DFT-LDA gives the nickel cobalt silicide NiCo2Si3 [P4/mmm, No. 123] (lattice fixed to that of RuCo2Si3) a DOS near EF (about ±0.2 eV) of 0.662 states/eV per atom.
DFT (PBEsol) gives Mo2CoNiSi2 [R-3m] (-0.75% uniaxial strain along [11-20]) a DOS near EF (about ±0.2 eV) of 0.680 states/eV per atom, a strain energy Es of 0.415 meV/atom and a uniaxial tensile stress (negative in compression) of -0.995 GPa.
LAK predicts that intermetallic LaAl4 [I4/mmm, No. 139] has a DOS near EF (about ±0.2 eV) of 0.469 states/eV per atom.
DFT (PBEsol) predicts that the lead zirconium niobium oxide Pb2ZrNbO6 [P4mm, No. 99] has a DOS near EF (about ±0.2 eV) of 0.284 states/eV per atom and an energy relative to the P4/mmm phase of -9.29 meV/atom.
optB88-vdW predicts that HfPtSe4 [P-3m1] has a DOS near EF (about ±0.2 eV) of 0.106 states/eV per atom.
DFT (PBEsol) gives TaMo3C4 [Pm-3m] (remark: doubtful) a DOS near EF (about ±0.2 eV) of 0.557 states/eV per atom and a c11 of 739.3 GPa.
MS2 gives the sodium silver selenide NaAgSe [Pmmm, No. 47] (pressurized to 15 GPa) a DOS near EF (about ±0.2 eV) of 0.277 states/eV per atom.
DFT (PBEsol) gives TaMoS2Te2 [P-6m2, No. 187] a DOS near EF (about ±0.2 eV) of 0.704 states/eV per atom.
DFT (PBEsol) gives Ta2Nb3C5 [R-3m] a DOS near EF (about ±0.2 eV) of 0.361 states/eV per atom.
DFT (PBE) predicts that RuMoN2 [P-6m2] (on the lattice of TiMoN2) has a DOS near EF (about ±0.2 eV) of 0.810 states/eV per atom and a Fermi velocity averaged over the Fermi surface of 3.260 10⁵ m/s.
r²SCAN+rVV10 predicts that intermetallic AgPt [P-6m2, No. 187] has a DOS near EF (about ±0.2 eV) of 0.362 states/eV per atom, a Fermi velocity averaged over the Fermi surface of 9.185 10⁵ m/s, an intraband plasma frequency ωp (isotropic average) of 7.345 eV, an intraband plasma energy for polarisation parallel to the basal plane of 8.021 eV, an intraband plasma energy for polarisation parallel to the c axis of 5.759 eV and a product of resistivity and electron mean free path, averaged over directions of 8.481 10⁻¹⁶ Ω m².
DFT-LDA predicts that intermetallic NiZnSn8 [C222, No. 21] (+0.75% biaxial strain parallel to (100)) has a DOS near EF (about ±0.2 eV) of 0.489 states/eV per atom.
DFT-LDA predicts that MnSSe [P2/m, No. 10] has a DOS near EF (about ±0.2 eV) of 0.613 states/eV per atom, a spin polarisation in the vicinity of the Fermi level of -25.33 % and a maximum site-projected spin moment of 2.545 μB.
DFT (PBEsol) predicts that the molybdenum aluminum germanide MoAlGe [P3212, No. 153] (+1.2% biaxial strain parallel to (0001)) has a DOS near EF (about ±0.2 eV) of 0.581 states/eV per atom, a strain energy Es of 4.709 meV/atom and an average in-plane stress (tensile positive) of 4.238 GPa.
r²SCAN+D3(BJ) gives intermetallic MgLiBi [F-43m, No. 216] a DOS near EF (about ±0.2 eV) of 0.190 states/eV per atom, a shear modulus (VRH average) of 19.54 GPa, a VRH-averaged elastic modulus E of 50.30 GPa, a c11 of 53.49 GPa, a c12 of 32.25 GPa and a c44 of 29.37 GPa.
r2SCAN meta-GGA predicts that ordered Cd0.5Zn0.5 [Fd-3m, No. 227] has a DOS near EF (about ±0.2 eV) of 0.337 states/eV per atom and a Fermi velocity averaged over the Fermi surface of 15.79 10⁵ m/s.
GFN1-xTB (tight binding) gives Si2CGe [Pmn21, No. 31] (under +3.6% shear between [001] and [010]) a DOS near EF (about ±0.2 eV) of 0.059 states/eV per atom, a strain energy Es of 6.053 meV/atom and a shear component of the stress tensor of 3.328 GPa.
DFT (PBE) gives the cobalt aluminum silicide Co2AlSi2 [P-3m1, No. 164] (under +2.25% shear between [11-20] and [0001]) a DOS near EF (about ±0.2 eV) of 0.304 states/eV per atom, a strain energy Es of 1.412 meV/atom and a shear component of the stress tensor of 1.681 GPa.
r2SCAN meta-GGA predicts that ordered GaTe0.5S0.5 [R-3m, No. 166] (-1% biaxial strain parallel to (10-10)) has a DOS near EF (about ±0.2 eV) of 0.355 states/eV per atom, a Fermi velocity averaged over the Fermi surface of 8.986 10⁵ m/s, a strain energy Es of 0.665 meV/atom and an average in-plane stress (tensile positive) of -0.140 GPa.
DFT-LDA gives the titanium vanadium molybdenum nitride Ti2VMoN4 [Cm, No. 8] (+3.6% biaxial strain in (010), no Poisson relaxation) a DOS near EF (about ±0.2 eV) of 0.471 states/eV per atom.
DFT-LDA predicts that hexagonal close-packed Nb has a DOS near EF (about ±0.2 eV) of 1.413 states/eV per atom and a Fermi velocity averaged over the Fermi surface of 4.723 10⁵ m/s.
r2SCAN meta-GGA predicts that θ-Ni2Si [P63/mmc] has a DOS near EF (about ±0.2 eV) of 0.527 states/eV per atom.
DFT-LDA predicts that rutile VO2 [P42/mnm] (+2% uniaxial strain along [001]) has a DOS near EF (about ±0.2 eV) of 0.684 states/eV per atom, a spin polarisation in the vicinity of the Fermi level of 35.53 %, a maximum site-projected spin moment of 0.603 μB, a strain energy Es of 1.379 meV/atom and a uniaxial tensile stress (negative in compression) of 2.150 GPa.
vdW-DF-C09 gives Co2Pd [I4/mcm] a DOS near EF (about ±0.2 eV) of 1.231 states/eV per atom, a spin polarisation in the vicinity of the Fermi level of -77.02 % and a maximum site-projected spin moment of 1.820 μB.
DFT-LDA gives intermetallic AgCu3InBi [P-6m2, No. 187] a DOS near EF (about ±0.2 eV) of 0.320 states/eV per atom.
revPBE predicts that L21 ScAg2In (lattice fixed to that of ScAg2Al) has a DOS near EF (about ±0.2 eV) of 0.371 states/eV per atom and a Fermi velocity averaged over the Fermi surface of 6.246 10⁵ m/s.
DFT (PBEsol) gives VZr2S3Se3 [P3m1, No. 156] a DOS near EF (about ±0.2 eV) of 0.265 states/eV per atom, a spin polarisation in the vicinity of the Fermi level of 55.11 % and a maximum site-projected spin moment of 1.162 μB.
DFT (PBEsol) gives TiNi5 [F-43m] a DOS near EF (about ±0.2 eV) of 1.088 states/eV per atom.
DFT-LDA predicts that the yttrium iron boride YFe2B2 [I4/mmm, No. 139] (-3% biaxial strain parallel to (100)) has a DOS near EF (about ±0.2 eV) of 0.737 states/eV per atom, a spin polarisation in the vicinity of the Fermi level of -43.59 % and a maximum site-projected spin moment of 0.749 μB.
revPBE predicts that intermetallic RuCo [P3m1, No. 156] has a DOS near EF (about ±0.2 eV) of 1.073 states/eV per atom, a spin polarisation in the vicinity of the Fermi level of -3.19 % and a maximum site-projected spin moment of 1.433 μB.
DFT (PBE) predicts that RhCo2Ni [Pmm2] (+1.2% uniaxial strain along [010]) has a DOS near EF (about ±0.2 eV) of 1.040 states/eV per atom, a spin polarisation in the vicinity of the Fermi level of -44.73 %, a maximum site-projected spin moment of 1.849 μB, a strain energy Es of 1.577 meV/atom and a uniaxial tensile stress (negative in compression) of 3.729 GPa.
revPBE predicts that the tungsten ruthenium phosphide W3Ru3P2 [Pm, No. 6] has a DOS near EF (about ±0.2 eV) of 0.695 states/eV per atom.